Simulation summary

[DFT-PBE] HfSnO4 [I4_1/amd], vanadium on the Hf site, 1 in 4: substitution energy = 4.91 eV
[DFT-r2SCAN] Mg4TeSe3 [R3m], Br on the Se site (BrSe) (site 1 of 3), under -3% of biaxial strain in the (0001) plane (on the ordered crystal's own axes), 1 in 12 (remark: doubtful: it includes the strain energy of another functional's geometry): substitution energy = 2.05 eV
[DFT (LDA)] Al4P3As [Amm2], Hg on the Al site (HgAl) (next to 4 P), under -1.2% of biaxial strain in the (001) plane, 1 in 16: substitution energy = 2.17 eV
[DFT-PBEsol] InAlN2 [I-42d], Ge on the In site (GeIn), under +1.2% of biaxial strain in the (001) plane (on the ordered crystal's own axes), 1 in 8: substitution energy = 0.79 eV
[DFT-PBEsol] Na3AgIn2 [Fd-3m], Au substituting for Ag, 1 in 4: substitution energy = -0.57 eV
[DFT (LDA)] ScGe2SbTe5 [P3m1], B on the Ge site (BGe) (site 2 of 2), 1 in 8 (remark: doubtful: it includes the strain energy of another functional's geometry): substitution energy = 2.81 eV
[DFT-PBEsol] SnGe6Si3 [Cm], As on the Si site (AsSi) (site 1 of 3), 1 in 9: substitution energy = 0.50 eV
[DFT-PBEsol] θ-CuGa2, Pb on the Ga site (PbGa), 1 in 16: substitution energy = 0.94 eV
[DFT-PBEsol] Ge3Si [Pmn2_1], Ga on the Si site (GaSi), 1 in 8: substitution energy = 0.11 eV
[DFT-PBE] dolomite-type SrB2SnO6 [R-3], In substituting for Sn, 1 in 4: substitution energy = 2.12 eV
[DFT-PBEsol] GaAlAs2 [P3m1], Pb on the Al site (PbAl) (site 3 of 3), 1 in 12 (remark: doubtful: it includes the strain energy of another functional's geometry): substitution energy = 1.95 eV
[PBE+D3(BJ)] HfSnS4 [P-3m1], vanadium on the Sn site, 1 in 4: substitution energy = -0.32 eV
[rev-vdW-DF2] GeBi2Te4 [R-3m], Al on the Ge site (AlGe), 1 in 4: substitution energy = -0.18 eV
[DFT-PBEsol] In2GaAlO6 [Cm], Zn substituting for In (4-fold site), 1 in 6: substitution energy = 1.55 eV
[DFT-r2SCAN] ε-Ag3Sn, Zn on the Ag site (ZnAg) (site 1 of 2), 1 in 24 (remark: doubtful: it includes the strain energy of another functional's geometry): substitution energy = 0.26 eV
[SevenNet-l3i5 (machine-learned potential)] Ba3ZrTi2O9 [Cmm2], N on the O site (NO) (next to 2 Ti), 1 in 18: substitution energy = 4.98 eV
[PBE+D3(BJ)] TiSnS3Se [P3m1], Ta on the Ti site (TaTi), 1 in 4: substitution energy = 0.82 eV
[DFT (LDA)] Hf3Ti3N4O6 [Amm2], P substituting for O (next to 1 Hf and 2 Ti), 1 in 18: substitution energy = 6.58 eV
[DFT-r2SCAN] ZrTa6C7 [C2/m], N substituting for C (site 4 of 4), 1 in 21 (remark: doubtful: it includes the strain energy of another functional's geometry): substitution energy = -1.36 eV
[DFT-PBEsol] HgZn3S4 [Pm], As on the S site (AsS) (site 3 of 4), under +2% of biaxial strain in the (010) plane ({11-20} on the underlying hexagonal axes), 1 in 16: substitution energy = 2.40 eV
[DFT (LDA)] SnSiGe2 [I-42d], As on the Ge site (AsGe), 1 in 16 (remark: doubtful): substitution energy = 0.42 eV
[DFT-PBEsol] MgTaReZn [F-43m], Mo on the Re site (MoRe), 1 in 8: substitution energy = 0.65 eV
[MACE-MPA-0 (machine-learned potential)] Cd6SSe5 [R3], In on the Cd site (InCd) (site 1 of 4), 1 in 12: substitution energy = 0.58 eV
[PET-MAD-S 1.6 (machine-learned potential)] rock-salt TiC [Fm-3m], Bi on the Ti site (BiTi), 1 in 16: substitution energy = 8.29 eV
[PBE+D3(BJ)] Ge2CO2 [I-4m2], N on the O site (NO), under -0.5% of biaxial strain in the (001) plane (on the ordered crystal's own axes), 1 in 10: substitution energy = 4.06 eV
[PET-MAD-S 1.6+D3(BJ) (machine-learned potential)] In4GaAs2Sb3 [Cm], Zn on the In site (ZnIn) (site 3 of 4), 1 in 12: substitution energy = 0.28 eV
[DFT-r2SCAN] Mg5Zn2O7 [C2/m], In on the Zn site (InZn), 1 in 6: substitution energy = 2.69 eV
[PET-OMat-S+D3(BJ) (machine-learned potential)] Mn4Al11 [P-1], Fe substituting for Al (site 3 of 6), 1 in 22: substitution energy = 0.65 eV
[DFT (LDA)] KInTe2 [I4/mcm], Ti on the In site (TiIn), 1 in 8 (remark: doubtful: it includes the strain energy of another functional's geometry): substitution energy = 0.00 eV
[MACE-MPA-0 (machine-learned potential)] Ti2NbN3 [P-3m1], S on the N site (SN) (next to 6 Ti), 1 in 12: substitution energy = 2.34 eV
[DFT-PBE] InGaAsSb [R3m], Cd on the In site (CdIn), 1 in 7: substitution energy = 0.54 eV
[DFT-PBE] MgZn2S2Se [P3m1], I on the Se site (ISe), under +1.5% of biaxial strain in the (0001) plane (on the ordered crystal's own axes), 1 in 4: substitution energy = 1.83 eV